Calculated properties

- bare (110)-oriented molybdenum surface, S atom (in C4H4S; bonded to C, and to 2 Mo of the surface) of reacted thiophene (rearranged), θ = 0.89 nm⁻²: PBEsol ΔSCF on r²SCAN+rVV10 geometries (remark: its lab check passed, but had no case like this; other products may be lower) core-level S 2p3/2 binding energy (from the Fermi level, calibrated to one measured line) 162.47 eV
- bare (110)-oriented tantalum surface, ordered monolayer of the phosphonic acid C8H19O3P (R-PO(OH)2 → RPO3H* + ½ H2, R = octyl), 2-molecule cell, 3.72 molecules/nm²: optB88-vdW on rev-vdW-DF2 geometries (remark: not checked against measurements) reaction energy per molecule (from the uncoated surface and the gas, negative if favourable) -3.93 eV
- cubic diamond (C), Mg_{C}, most stable configuration of each charge state: r2SCAN meta-GGA lowest principal value of the elastic dipole (positive if it expands the crystal) (charge 0) 27.7 eV, middle principal value of the elastic dipole (positive if it expands the crystal) (charge 0) 28.7 eV, highest principal value of the elastic dipole (positive if it expands the crystal) (charge 0) 35.1 eV
- the gas-phase oxidative addition Rh(acac)(CO) + CH3CH2I → Rh(C2H5)(acac)I(CO), acac: acetylacetonate: transition-state theory with Eckart tunneling on r²SCAN-D4//ωB97X-D3(BJ) (remark: the same calculation in ωB97M-V missed its lab check on rates; overstated, as the saddle lies below the reactants; may be far slower at low pressure; backside and radical paths weren't searched) log10 of the rate constant in cm³ molecule⁻¹ s⁻¹ (100 °C, high-pressure limit) -9.6, log10 of the rate constant in cm³ molecule⁻¹ s⁻¹ (200 °C, high-pressure limit) -9.9, log10 of the rate constant in cm³ molecule⁻¹ s⁻¹ (300 °C, high-pressure limit) -10.6, log10 of the rate constant in cm³ molecule⁻¹ s⁻¹ (400 °C, high-pressure limit) -11.2